MgAg2GeSe4 [I-42m] | HSE06 hybrid DFT (remark: without LO-TO splitting) | highest Γ-point phonon frequency: 292 cm-1
monoclinic CaGe2O5 | r2SCAN+D3(BJ) (remark: without LO-TO splitting) | highest Γ-point phonon frequency: 885 cm-1